CH3OH adsorbed on Ir(211) precovered with 1.6 hfac per nm², 1.82 nm² cell, hfac: hexafluoroacetylacetonate
functional: rev-vdW-DF2
shortest O–Ir bond length between adsorbate and surface: 2.18 Å
max. C-H bond length (adsorbate): 1.10 Å
carbon–oxygen bond length in the adsorbate: 1.46 Å
oxygen–hydrogen bond length in the adsorbate: 0.98 Å